{"formula": "low-density a-InGaZnO₄ (ρ = 4.75 g/cm³)", "case": "Ga atom (bonded to 4 O; 3.04 Å from the defect) at interstitial H (charge -1; as a hydroxyl; nearest metals In at 2.6 Å, Zn at 2.7 Å, In at 2.7 Å, Ga at 3.0 Å and Ga at 3.1 Å)", "xc": "r2SCAN meta-GGA", "remark": "not checked against measurements; a learned potential made the glass; metals trap two of the electrons, and in HSE06 such forms are almost never as stable as charge +1; without the cell's charged background, about 0.2 eV higher per unit of positive charge; with the core hole its sign may differ", "initial-state Ga 1s binding-energy shift (relative to its element's mean in the defect-free film) [eV]": -0.17, "initial-state Ga 1s binding-energy shift (relative to the same atom without the defect) [eV]": -0.17}